First-principles data

Crystal, Space group, Case, Theory, Remark, Result
CaPd6In6, C2/m, "neutral missing Pd atom (site 2 of 2), 26-atom simulation cell, with respect to the elemental phases", SevenNet-l3i5 (machine-learned potential), -, formation energy 1.23 eV
PdAl2, Fm-3m, "Mn substituting for Pd, on 1 of 16 sublattice sites", r2SCAN+rVV10, doubtful, mean density of states in a window of roughly ±0.4 eV centred on E_F 0.345 states/eV per atom; total spin magnetic moment of the cell 3.6 μ_B
TiTa, Cmmm, -, PBEsol, -, formation energy 0.08 eV atom⁻¹
L12 TaRh3, Pm-3m, "Nb substituting for Rh, on 1 of 24 sublattice sites", SevenNet-0 (machine-learned potential), -, substitution energy 0.60 eV